Calculated properties

RhInGa in P-62m / DFT-r2SCAN / 400–700 nm absorption cross section per volume of a sphere in water in the small-particle limit: 19 μm²/μm³ / 700–1350 nm absorption cross section per volume of a sphere in water in the small-particle limit: 3.7 μm²/μm³
Y₃Pd₂Al₄ in C2/m / DFT-r2SCAN / 400–700 nm absorption cross section per volume of a sphere in water in the small-particle limit: 22 μm²/μm³ / 700–1350 nm absorption cross section per volume of a sphere in water in the small-particle limit: 4.4 μm²/μm³